Calculated properties

formula; symmetry; case; theory; remark; result; experimental value
Bi4As2S3; #164; point defect Ge_As, 1 of 8 replaced; HSE06+D3(BJ); -; "calculated width of the largest electronic gap close to E_F 0.771 eV; calculated E_LUMO − E_HOMO 0.000 eV"; -
YCaSe2F; #129; point defect V_F^×, 30-atom supercell; HSE; -; "calculated width of the largest electronic gap close to E_F 0.603 eV; calculated E_LUMO − E_HOMO 0.000 eV"; -
Mo3Te4; R-3; Br substituting for Te (3-fold site), 1 in 16; GGA-PBEsol; -; "calculated width of the largest electronic gap close to E_F 0.609 eV; calculated E_LUMO − E_HOMO 0.000 eV"; undoped Mo3Te4 (hR15, R-3): band gap = 0 eV (a metal, no gap)
HgRbCsTe; #216; -; PBEsol+D3(BJ); -; "calculated width of the largest electronic gap close to E_F 1.846 eV; calculated E_LUMO − E_HOMO 1.846 eV"; -
YLiPo2; #166; point defect V_Li^×, 28-atom supercell; HSE; -; "calculated width of the largest electronic gap close to E_F 1.317 eV; calculated E_LUMO − E_HOMO 0.000 eV"; -
LuSr5O12; #1; middle dopant pair; HSE; -; "calculated width of the largest electronic gap close to E_F 4.462 eV; calculated E_LUMO − E_HOMO 4.462 eV"; -
RbH4VO2F4; #15; -; sX-LDA; doubtful; calculated width of the largest electronic gap close to E_F 5.047 eV; -
Zn5HgSe6; #1; -; r²SCAN; -; "calculated width of the largest electronic gap close to E_F 1.173 eV; calculated E_LUMO − E_HOMO 1.173 eV"; -
Ba2SrCl6; P-62m; S substituting for Cl (12-fold site), 1 in 36; HSE; -; "calculated width of the largest electronic gap close to E_F 2.739 eV; calculated E_LUMO − E_HOMO 1.969 eV; cell spin magnetic moment 1 Bohr magnetons"; -
high-pressure clinoenstatite (magnesium metasilicate); -; point defect Fe_Si, 8.33% Fe-doped; DFT-LDA; doubtful; calculated width of the largest electronic gap close to E_F 1.724 eV; undoped MgSiO3 (enstatite, Pbca): band gap = 8.8 eV (300 K, normal-incidence specular reflectance)
cadmium cyanamide; #166; point defect Ga_Cd, 12.5% Ga-doped; vdW-DF2; -; "calculated width of the largest electronic gap close to E_F 1.655 eV; calculated E_LUMO − E_HOMO 0.000 eV"; -
FeCaTeO6; #149; point defect Ca_i^×, 27-atom supercell; LAK; -; "calculated width of the largest electronic gap close to E_F 1.275 eV; calculated E_LUMO − E_HOMO 0.000 eV"; -
CsRb3Cd2Sn2; Pm; In substituting for Cd, 12.5% In; HSE; -; "calculated width of the largest electronic gap close to E_F 0.330 eV; calculated E_LUMO − E_HOMO 0.000 eV"; -
VP2O7; #1; neutral vanadium antisite on the P site, 40-atom supercell; r²SCAN; doubtful; calculated width of the largest electronic gap close to E_F 2.163 eV; -
AlGa2As3; #146; point defect Zn_Al (site 2 of 2), 1 of 4 replaced; HSE; -; "calculated width of the largest electronic gap close to E_F 1.350 eV; calculated E_LUMO − E_HOMO 0.000 eV"; -
ZnTl13Ba7S14; #146; -; HSE; -; "calculated width of the largest electronic gap close to E_F 0.905 eV; calculated E_LUMO − E_HOMO 0.697 eV; largest single-site spin moment (m_max) 0.091 Bohr magnetons"; -